Computed values

[HSE06+SOC] Ga5As3S3 (space group Pmm2): undoped carriers of each sign (900 K) = 5.6e+14 per cm³